{"formula": "MFM capacitor at V = 0 (film: Pca21 Hf0.5Zr0.5O2 (001), both electrodes: TiN (111) with N termination)", "case": "8 cation planes thick, ordered alloy, rock-salt TiN strained to fit the film, abrupt single-domain model, polarization counted from cubic fluorite, with 1 O removed for each outermost cation at its top interface, polarized toward the top interface, planes counted from the interface that the polarization points away from", "xc": "r2SCAN+rVV10", "remark": "not checked against measurements; an electrode reconstructed", "out-of-plane polar cation-anion offset in cation plane 2 [Å]": 0.24, "out-of-plane polar cation-anion offset in cation plane 3 [Å]": 0.25, "out-of-plane polar cation-anion offset in cation plane 4 [Å]": 0.24, "out-of-plane polar cation-anion offset in cation plane 5 [Å]": 0.24, "out-of-plane polar cation-anion offset in cation plane 6 [Å]": 0.24, "out-of-plane polar cation-anion offset in cation plane 7 [Å]": 0.22}
{"formula": "MFM capacitor at V = 0 (film: Pca21 Hf0.5Zr0.5O2 (001), both electrodes: RuO2 (100) with O termination)", "case": "8 cation planes thick, ordered alloy, rutile RuO2 strained to fit the film, abrupt single-domain model, polarization counted from cubic fluorite, with 1/2 N added for each outermost cation at its top interface, polarized away from the top interface, planes counted from the interface that the polarization points away from", "xc": "r2SCAN+rVV10", "remark": "not checked against measurements", "out-of-plane polar cation-anion offset in cation plane 2 [Å]": 0.18, "out-of-plane polar cation-anion offset in cation plane 3 [Å]": 0.21, "out-of-plane polar cation-anion offset in cation plane 4 [Å]": 0.21, "out-of-plane polar cation-anion offset in cation plane 5 [Å]": 0.22, "out-of-plane polar cation-anion offset in cation plane 6 [Å]": 0.21, "out-of-plane polar cation-anion offset in cation plane 7 [Å]": 0.20}